LAK on r²SCAN geometries gives an O atom (bonded to 2 In and 2 Zn; 3.59 Å from the defect) at an O vacancy holding two H (charge +2; as one H on metal and a hydroxyl; the missing O was bonded to 3 In; nearest metals In at 2.0 Å, In at 2.1 Å, In at 2.3 Å, Zn at 3.1 Å and In at 3.2 Å) in amorphous InGaZnO4 (remark: such values missed their lab check; a learned potential made the glass) a C_Q(¹⁷O) of 1.94 MHz.